Calculated properties

Formula & Symmetry & System & Method & Substitution energy [eV] \\
\hline
Ca₃InO & Pm3̄m & Cd substituting for Ca (Cd_Ca), 1 in 21 & HSE & 0.90 \\